compound	symmetry	system	method	result
HfTiZn4	Pmmm	-	SOGGA	electronic density of states near the Fermi level (within about 0.2 eV) 0.816 states/eV per atom
Pt4SiP	R-3m	-	optB88-vdW	electronic density of states near the Fermi level (within about 0.2 eV) 0.839 states/eV per atom
SrMgAl4	P6/mmm	-	HSE06 hybrid DFT	electronic density of states near the Fermi level (within about 0.2 eV) 0.396 states/eV per atom
Y4CNS2	P2/m	-	OFR2	electronic density of states near the Fermi level (within about 0.2 eV) 0.215 states/eV per atom
TaRh2Ga	I4/mmm	-	LAK	electronic density of states near the Fermi level (within about 0.2 eV) 0.333 states/eV per atom; average band velocity magnitude at E_F 3.192 10⁵ m/s
Sc3ZnS	Pm-3m	-	DFT-LDA	electronic density of states near the Fermi level (within about 0.2 eV) 0.572 states/eV per atom; G_VRH 52.79 GPa; modulus of elasticity (Hill average) 131.5 GPa; C11 224.2 GPa; C12 17.00 GPa; C44 32.41 GPa
HfCuZn4	P6/mmm	-	OFR2	electronic density of states near the Fermi level (within about 0.2 eV) 0.392 states/eV per atom
Zr2SiN	R-3m	constrained to the Zr2AlN lattice	r2SCAN meta-GGA	electronic density of states near the Fermi level (within about 0.2 eV) 0.437 states/eV per atom; average band velocity magnitude at E_F 5.971 10⁵ m/s
Tl3H2F	Immm	at 1.5 GPa	HSE06 hybrid DFT	electronic density of states near the Fermi level (within about 0.2 eV) 0.062 states/eV per atom
Hf2CSe	R-3m	-	r2SCAN meta-GGA	electronic density of states near the Fermi level (within about 0.2 eV) 0.282 states/eV per atom; average band velocity magnitude at E_F 3.638 10⁵ m/s; Drude plasma energy ħω_p averaged over directions 2.515 eV; intraband plasma frequency ω_p (E ∥ ab) 3.006 eV; ρ_0λ within the basal plane 25.84 10⁻¹⁶ Ω m²
Sc2ZrN3	Immm	uniaxial strain ∥ [010]: -1.5%, transverse dimensions constant	GGA-PBEsol	electronic density of states near the Fermi level (within about 0.2 eV) 0.182 states/eV per atom; E_strain 4.202 meV per atom; applied uniaxial stress (σ > 0 for tension) -8.186 GPa
Y2Pt3PdZn2	P3m1	-	AM05	electronic density of states near the Fermi level (within about 0.2 eV) 0.394 states/eV per atom